Computed values

r2SCAN+rVV10 gives a surface O atom (bonded to Al, and to Ti of the adsorbate; 0.1 Å below the adsorbate-free surface's top heavy atom) beside the adsorbed product of the step O-H* + TiCl4 → O-TiCl3* + HCl on a-Al2O3 with OH coverage of 7.2 nm⁻² (coverage 0.90 per nm²) (remark: one small patch, and a learned potential made the glass; the surface is metastable, as it has a lower form; the product may have lower forms) a length of the O–Al bond of 1.79 Å and an interatomic distance of the O-Ti bond (substrate to adsorbate) of 1.70 Å.